DFT results

We ran r²SCAN on Mg(BF<sub>4</sub>)Br in P4<sub>2</sub>/ncm, No. 138 and found that its ρ<sub>calc</sub> is 2.88 g/cm3 and its E<sub>coh</sub> is 4.76 eV/atom.